We ran DFT (r2SCAN) on an O atom (bonded to 2 In and 1 Ga; 2.96 Å from the defect) at interstitial H (charge +1; as a hydroxyl; nearest metals Zn at 2.2 Å, In at 2.5 Å, In at 2.6 Å, In at 2.7 Å and In at 2.9 Å) in amorphous multicomponent oxide with In, Ga and Zn cations in a mole ratio of 10:1:1 (remark: such values missed their lab check; a learned potential made the glass) and found that its ¹⁷O quadrupole coupling C_Q (eQV_zz/h) is 3.92 MHz and its asymmetry parameter η of the electric field gradient tensor is 0.67.
When an O atom (bonded to 1 In, 1 Ga and 1 Zn; 3.22 Å from the defect) at an O vacancy holding two H (charge +2; as one H on metal and a hydroxyl; the missing O was bonded to 2 In and 1 Zn; nearest metals In at 2.0 Å, Zn at 2.5 Å, Zn at 2.8 Å, Zn at 3.7 Å and Ga at 4.0 Å) in low-density amorphous InGaZnO$_{4}$ (4.75 g/cm³) is calculated with DFT (r2SCAN) (remark: such values missed their lab check; a learned potential made the glass; includes a lasting rearrangement of the glass), the ¹⁷O quadrupole coupling C_Q (eQV_zz/h) is 5.86 MHz and the asymmetry parameter η of the electric field gradient tensor is 0.31.
We ran r²SCAN with semicore states on an O atom (bonded to 2 In and 1 Ga at 1.84 to 2.15 Å) (the higher in coupling of 2 such) in amorphous In-Ga-Zn oxide (In:Ga:Zn = 3:1:1) (defect-free, quenched sample 2) (remark: such values missed their lab check; a learned potential made the glass) and found that its ¹⁷O quadrupole coupling C_Q (eQV_zz/h) is 4.18 MHz.
We ran HSE06 on r²SCAN geometries on an O atom (bonded to 1 Ga and 3 Zn; 3.06 Å from the defect) at an O vacancy holding one H (charge +1; as H on metal; the missing O was bonded to 2 Ga and 2 Zn; nearest metals Zn at 1.6 Å, Zn at 1.9 Å, Ga at 3.1 Å, Zn at 3.1 Å and Ga at 3.2 Å) in amorphous GaZnO_x (Ga/Zn = 1/1) (remark: such values missed their lab check; a learned potential made the glass; includes a lasting rearrangement of the glass; the sign means little, as η is near 1) and found that its ¹⁷O quadrupole coupling C_Q (eQV_zz/h) is -2.01 MHz.
When an O atom (bonded to 3 In and 1 Zn; 2.69 Å from the defect) at interstitial H (charge +1; as a hydroxyl; nearest metals In at 2.5 Å, In at 2.7 Å, In at 2.7 Å, Zn at 2.8 Å and Zn at 2.9 Å) in amorphous InZnO_x (In/Zn = 1/1) is calculated with DFT (r2SCAN) (remark: such values missed their lab check; a learned potential made the glass; includes a lasting rearrangement of the glass), the ¹⁷O quadrupole coupling C_Q (eQV_zz/h) is 2.08 MHz and the asymmetry parameter η of the electric field gradient tensor is 0.83.
We ran LAK on r²SCAN geometries on an O atom (bonded to 3 In and 1 Zn at 1.95 to 2.25 Å) in amorphous multicomponent oxide with In, Ga and Zn cations in a mole ratio of 4:2:3 (defect-free, quenched sample 5) (remark: such values missed their lab check; a learned potential made the glass; the sign means little, as η is near 1) and found that its ¹⁷O quadrupole coupling C_Q (eQV_zz/h) is -1.46 MHz.
We ran HSE06 on r²SCAN geometries on an O atom (bonded to 1 In and 2 Ga; 2.80 Å from the defect) at an O vacancy (charge +2; the missing O was bonded to 1 In and 2 Ga; nearest metals Ga at 2.1 Å, Ga at 2.3 Å, Ga at 2.5 Å, In at 2.9 Å and Ga at 2.9 Å) in amorphous In-Ga-Zn oxide (In:Ga:Zn = 1:4:1) (remark: such values missed their lab check; a learned potential made the glass) and found that its ¹⁷O quadrupole coupling C_Q (eQV_zz/h) is 5.22 MHz.
When an O atom (bonded to 3 In and 2 Zn; 3.85 Å from the defect) at interstitial H (charge +1; as a hydroxyl; nearest metals Zn at 2.3 Å, In at 2.6 Å, In at 2.7 Å, In at 2.8 Å and In at 2.8 Å) in amorphous InZnO_x (In/Zn = 2/1) is calculated with DFT (r2SCAN) (remark: such values missed their lab check; a learned potential made the glass), the ¹⁷O quadrupole coupling C_Q (eQV_zz/h) is 2.08 MHz and the asymmetry parameter η of the electric field gradient tensor is 0.74.
We ran LAK on r²SCAN geometries on an O atom (bonded to 1 Ga and 2 Zn; 3.10 Å from the defect) at interstitial H (charge -1; as a hydroxyl; nearest metals Ga at 2.4 Å, Zn at 2.5 Å, Zn at 2.5 Å, Zn at 2.6 Å and Zn at 3.0 Å) in amorphous GaZnO_x (Ga/Zn = 1/2) (remark: such values missed their lab check; a learned potential made the glass; it may ionize in a larger cell; metals trap two of the electrons, and in HSE06 such forms are almost never as stable as charge +1) and found that its ¹⁷O quadrupole coupling C_Q (eQV_zz/h) is 5.14 MHz.
We ran HSE06 on r²SCAN geometries on an O atom (bonded to 1 In and 2 Ga; 2.89 Å from the defect) at an O vacancy (charge 0; the missing O was bonded to 1 In, 1 Ga and 2 Zn; nearest metals Ga at 1.7 Å, Zn at 1.8 Å, Zn at 1.9 Å, In at 2.6 Å and Ga at 3.3 Å) in amorphous multicomponent oxide with In, Ga and Zn cations in a mole ratio of 3:1:2 (remark: such values missed their lab check; a learned potential made the glass) and found that its ¹⁷O quadrupole coupling C_Q (eQV_zz/h) is 6.16 MHz.
When an O atom (bonded to 3 Ga; 2.96 Å from the defect) at interstitial H (charge +1; as a hydroxyl; nearest metals Ga at 2.4 Å, Ga at 2.6 Å, Ga at 2.6 Å, Ga at 2.8 Å and Ga at 3.4 Å) in amorphous Ga-Zn oxide (Ga:Zn = 5:1) is calculated with LAK on r²SCAN geometries (remark: such values missed their lab check; a learned potential made the glass; includes a lasting rearrangement of the glass), the ¹⁷O quadrupole coupling C_Q (eQV_zz/h) is 4.30 MHz.
When an O atom (bonded to 1 In, 1 Ga and 2 Zn; to 1 Ga and 2 Zn without the defect; 3.39 Å from the defect) at interstitial H (charge -1; as a hydroxyl; nearest metals Zn at 2.5 Å, Zn at 2.6 Å, Zn at 2.6 Å, In at 2.9 Å and In at 2.9 Å) in amorphous In-Ga-Zn oxide (In:Ga:Zn = 5:1:3) is calculated with DFT (r2SCAN) (remark: such values missed their lab check; a learned potential made the glass; metals trap two of the electrons, and in HSE06 such forms are almost never as stable as charge +1; includes a lasting rearrangement of the glass), the ¹⁷O quadrupole coupling C_Q (eQV_zz/h) is 2.55 MHz and the asymmetry parameter η of the electric field gradient tensor is 0.38.
We ran HSE06 on r²SCAN geometries on an O atom (bonded to 2 In and 2 Ga; 3.95 Å from the defect) at an O vacancy (charge +2; the missing O was bonded to 3 In and 1 Ga; nearest metals In at 2.2 Å, Ga at 2.2 Å, In at 2.4 Å, In at 2.7 Å and Zn at 3.0 Å) in amorphous multicomponent oxide with In, Ga and Zn cations in a mole ratio of 4:1:1 (remark: such values missed their lab check; a learned potential made the glass; includes a lasting rearrangement of the glass) and found that its ¹⁷O quadrupole coupling C_Q (eQV_zz/h) is 4.37 MHz.
When an O atom (bonded to 3 In and 1 Ga at 1.92 to 2.42 Å) in amorphous InGaO_x (In/Ga = 1/1) (defect-free, quenched sample 1) is calculated with DFT (r2SCAN) (remark: such values missed their lab check; a learned potential made the glass), the ¹⁷O quadrupole coupling C_Q (eQV_zz/h) is -3.78 MHz and the asymmetry parameter η of the electric field gradient tensor is 0.30.
When an O atom (bonded to 1 Ga and 3 Zn; 3.37 Å from the defect) at an O vacancy (charge 0; the missing O was bonded to 2 In and 2 Zn; nearest metals Zn at 1.6 Å, Zn at 1.7 Å, In at 1.9 Å, In at 2.6 Å and Ga at 3.4 Å) in amorphous multicomponent oxide with In, Ga and Zn cations in a mole ratio of 2:1:2 is calculated with HSE06 on r²SCAN geometries (remark: such values missed their lab check; a learned potential made the glass), the ¹⁷O quadrupole coupling C_Q (eQV_zz/h) is -2.01 MHz.
When an O atom (bonded to 2 In and 2 Zn at 1.96 to 2.20 Å) in amorphous multicomponent oxide with In, Ga and Zn cations in a mole ratio of 1:1:4 (defect-free, quenched sample 3) is calculated with r²SCAN with semicore states (remark: such values missed their lab check; a learned potential made the glass), the ¹⁷O quadrupole coupling C_Q (eQV_zz/h) is -2.57 MHz.